Calculations on an O–H defect pair (O_{i}–H_{i}) in c-silicon (in the q = +1 charge state) with r²SCAN (remark: such values missed their lab check; one k-point can split like atoms by about 0.3 eV; the frozen core may make Si's shifts 10 to 20% too large) yield an initial-state shift in Si 2p core-electron binding energy (ΔCEBE) from its perfect-crystal value, for a single atom 5.3 Å from the defect center of 0.33 eV. With r²SCAN, we obtain for interstitial H in alpha-quartz SiO2 (P3221) (charge -1) (remark: such values missed their lab check; the frozen core may make Si's shifts 10 to 20% too large) an initial-state shift in Si 2p core-electron binding energy (ΔCEBE) from its perfect-crystal value, for a single atom 3.6 Å from the defect center of -1.23 eV and an initial-state shift in Si 2p core-electron binding energy (ΔCEBE) from its perfect-crystal value, for a single atom 4.6 Å from the defect center of -1.27 eV. Calculations on a P–O defect pair (P_{C}–O_{C}) in 4H-silicon carbide (polytype 4H, defect charge +1, C position with 4-fold Si coordination at 1.89 Å) with r²SCAN (remark: such values missed their lab check; the frozen core may make Si's shifts 10 to 20% too large) yield an initial-state shift in Si 2p core-electron binding energy (ΔCEBE) from its perfect-crystal value, for a single atom 1.8 Å from the defect center of 0.36 eV, an average change in silicon 2p binding energy from its perfect-crystal value for 2 atoms 2.3 Å from the defect center (initial-state approximation) of 0.88 eV, an average change in silicon 2p binding energy from its perfect-crystal value for 2 atoms 2.5 Å from the defect center (initial-state approximation) of 0.42 eV, an initial-state shift in Si 2p core-electron binding energy (ΔCEBE) from its perfect-crystal value, for a single atom 3.0 Å from the defect center of 0.42 eV, an initial-state shift in Si 2p core-electron binding energy (ΔCEBE) from its perfect-crystal value, for a single atom 3.3 Å from the defect center of 0.40 eV and an initial-state shift in Si 2p core-electron binding energy (ΔCEBE) from its perfect-crystal value, for a single atom 3.6 Å from the defect center of 0.42 eV.